Simulation summary

## low-density amorphous structure of InGaZnO₄ at 5.24 grams per cubic centimetre, Ga atom (neighbours O at 1.85, 1.92, 1.99 and 2.00 Å; H at 1.65 Å; nearest metal In at 3.08 Å; 1.65 Å from the defect) at interstitial H (charge -1; as H on metal; nearest metals Ga at 1.6 Å, In at 2.0 Å, Ga at 2.9 Å, Ga at 3.1 Å and Ga at 3.1 Å)
LAK ΔSCF on r2SCAN geometries results
remark: not checked against measurements; a learned potential made the glass; usually not the lowest form at this charge; without the cell's charged background, about 0.2 eV higher per unit of positive charge
EB(Ga 2p) − ⟨EB(Ga 2p, defect-free film)⟩: -0.11 eV